{"formula": "BaSr₂Zn", "sg": "C2/m, no. 12", "case": "In-on-Zn substitution, on 1 of 8 sublattice sites", "xc": "vdW-DF2", "remark": "doubtful: it includes the strain energy of another functional's geometry", "substitutional energy [eV]": -0.16}
{"formula": "orthorhombic BeSiN₂", "case": "Se-on-N substitution (site 2 of 2), on 1 of 32 sublattice sites", "xc": "LDA", "remark": "doubtful: it includes the strain energy of another functional's geometry", "substitutional energy [eV]": 7.53}
{"formula": "In6As5Sb", "sg": "P-1", "case": "S substituting for As (site 2 of 3), 1 in 10", "xc": "LDA", "remark": "doubtful: it includes the strain energy of another functional's geometry", "substitutional energy [eV]": -1.16}
{"formula": "In₂SbBi", "sg": "P-4m2, no. 115", "case": "Mg-on-In substitution, on 1 of 16 sublattice sites", "xc": "BEEF-vdW", "remark": "doubtful: it includes the strain energy of another functional's geometry", "substitutional energy [eV]": -0.16}
{"formula": "MnCoGe", "sg": "P6₃/mmc, no. 194", "case": "Ir-on-Ge substitution, on 1 of 12 sublattice sites", "xc": "r²SCAN", "remark": "doubtful: it includes the strain energy of another functional's geometry", "substitutional energy [eV]": 1.60}
{"formula": "Zn₃Al₂Sn₃N₈", "sg": "P-4, no. 81", "case": "Ga-on-Al substitution (site 2 of 2), on 1 of 4 sublattice sites", "xc": "r²SCAN", "substitutional energy [eV]": 1.95}
{"formula": "ordered In₀.₁₂₅Ga₀.₈₇₅Sb", "sg": "Cm, no. 8", "case": "Bi-on-Sb substitution (site 8 of 8), on 1 of 24 sublattice sites", "xc": "r2SCAN+SOC", "remark": "doubtful: it includes the strain energy of another functional's geometry", "substitutional energy [eV]": 0.49}
{"formula": "β-Mn-type Mo₃Al₂C", "case": "Nb-on-Mo substitution, on 1 of 12 sublattice sites", "xc": "r²SCAN", "substitutional energy [eV]": -0.81}